formula, symmetry, case, method, remark, result
amorphous indium zinc oxide with an atomic In:Zn ratio of 5:1, -, "In atom (bonded to 6 O; 3.55 Å from the defect) at an O vacancy holding one H (charge +1; as H on metal; the missing O was bonded to 3 In; nearest metals In at 2.0 Å, In at 2.0 Å, In at 2.2 Å, Zn at 3.3 Å and In at 3.6 Å)", r2SCAN, "not checked against measurements; a learned potential made the glass; without the cell's charged background, about 0.2 eV higher per unit of positive charge; with the core hole its sign may differ", initial-state In 1s core-level binding energy shift relative to the In average in the defect-free film 0.14 eV; initial-state chemical shift of the In 1s XPS binding energy from the same atom's defect-free value 0.11 eV
O-site F in amorphous In-Zn mixed oxide ([In]:[Zn] = 1:3), -, "where the host O had one 2.02 Å bond to Zn and three bonds to In of 2.11, 2.11 and 2.45 Å", r2SCAN, a learned potential made the glass; not checked against measurements; one site in one model, "Fermi level, counted upwards from the conduction band minimum, at which the ion takes two electrons and parts into a neutral O vacancy and a distant ion (charge +1) 1.20 eV"
VN, P-6m2, "added Os atom, having taken the site of one V, which it pushed off", r2SCAN, -, QTAIM atomic charge q(Os) 0.65 e; atomic magnetic moment of osmium 0 μB; defect relaxation volume 23.1 Å³; shortest Os-N interatomic distance 1.96 Å; shortest Os-V interatomic distance 2.18 Å
gas-phase ligand exchange Co(Me-amd)2 + AlH3 → CoH(Me-amd) + AlH2(Me-amd), -, "Me-amd: N,N'-dimethylacetamidinate", ωB97M-V//ωB97X-D3(BJ), not checked against measurements, reaction enthalpy ΔHr (298 K) -56.6 kJ/mol; Gibbs free energy of reaction at 100 °C and 1 bar -73.7 kJ/mol; Gibbs free energy of reaction at 200 °C and 1 bar -79.0 kJ/mol; Gibbs free energy of reaction at 300 °C and 1 bar -84.3 kJ/mol; Gibbs free energy of reaction at 400 °C and 1 bar -89.8 kJ/mol
reaction Ru(cymene)(tmm)* → Ru(tmm)* + cymene* on Ru(0001) precovered with 1.9 tmm per nm², -, "1.59 nm² cell, cymene: p-cymene, tmm: trimethylenemethane", rev-vdW-DF2, this method missed its lab check on clean surfaces' barriers; DFT didn't follow the whole path, reaction barrier measured from the adsorbed reactant 1.44 eV; transition-state energy relative to the gas-phase reactant 0.45 eV
amorphous gallium zinc oxide with an atomic Ga:Zn ratio of 1:1, -, "O atom (neighbours Ga at 1.85 Å (which has 4 O), Ga at 1.85 Å (4 O), Zn at 2.21 Å (4 O), Zn at 2.36 Å (5 O)), quenched structure 4, no defects", HSE06 ΔSCF on r2SCAN geometries, not checked against measurements; a learned potential made the glass, O 1s core-level binding energy shift relative to the O average in the defect-free film 0.12 eV
4H-silicon carbide, -, "scandium on the silicon site neighboring magnesium on the silicon site, 4H polytype, charge 0, spin 3/2, on the hexagonal site of Si and the quasi-cubic site of Si, about Cs symmetry, nucleus: Sc with 4 C at 2.10 to 2.15 Å, part of the defect, 2.1 Å from the atom with the most spin", HSE06, transition-metal guests' couplings missed their lab check; the ground state is unsure, ⁴⁵Sc principal hyperfine coupling constant (smallest in magnitude) 3.75 MHz; ⁴⁵Sc A-tensor principal component of intermediate magnitude 3.99 MHz; largest-magnitude principal ⁴⁵Sc HFCC 26.9 MHz; core contribution to the ⁴⁵Sc Fermi contact term -3.43 MHz
P at a subsurface interstitial site of Ti(0001), -, "1.9 P/nm², most stable site at a depth of 2.15–4.3 Å", rev-vdW-DF2, "magnetic, but relaxed without spin; a whole plane shifted sideways, so it may depend on the slab's size", vertical position of P above the clean surface's outermost atoms -3.14 Å; P–Ti NN distance 2.35 Å; atoms-in-molecules (AIM) charge of phosphorus -1.84 e
OH-terminated α-cristobalite SiO2(101) bearing 4.9 single Si–OH groups per square nanometer, -, "C atom (in C2H5Cl3W; bonded to 2 H, C and W) of the adsorbed product of the step O-WCl4* + BEt3 → O-WEtCl3* + BEt2Cl (earlier: WCl5 binds at O-H and loses Cl as HCl), coverage 0.61 × 10¹⁴ cm⁻²", r2SCAN ΔSCF on r2SCAN+rVV10 geometries, "its lab check passed, but had no case like this; the product may have lower forms", "C 1s binding energy (referenced to the vacuum level of the adsorbate-free surface, calibrated to one measured line) 289.80 eV"
Al(Me-amd)(C2H5)2 adsorbed on Al/Cu-terminated η2-CuAl(001) (axes b < c < a), -, "Me-amd: N,N'-dimethylacetamidinate", rev-vdW-DF2, this method missed its lab check, "adsorption energy (negative values indicate binding) -1.89 eV; formation energy relative to Al(s), CH4(g), NH3(g) and H2(g) 4.25 eV"
interstitial H in amorphous In-Sn-Zn oxide (In:Sn:Zn = 3:1:2), -, "145-atom sample no. 3, Fermi level at the conduction band minimum, against ½H2", HISS, "a learned potential made the glass; the activation energy is too high, to judge by measurements on In-Ga-Zn oxides", ΔEf(min) + ΔEm(long-range) for charge state +1 0.14 eV
"SiOₓ (amorphous, x = 1.5, cell formula Si44O66)", -, "reaction Si-Si + HCl → Si-Cl + H-Si of one molecule with one Si-Si bond, at one 2.38 Å bond picked for a low transition state, with the attacked Si bonded to 3 O and 1 Si, and the leaving Si to 2 O and 2 Si at angles of 108°, 108° and 115° to the bond, in the product", r2SCAN+rVV10, the glass is a bond-switching model, distance between the attacked and leaving Si atoms 3.52 Å; Si–Cl distance (attacked atom to the molecule's Cl) 2.05 Å; separation between the incoming molecule's Cl and the transferred H 2.74 Å; Si···H distance (leaving atom to transferred atom) 1.46 Å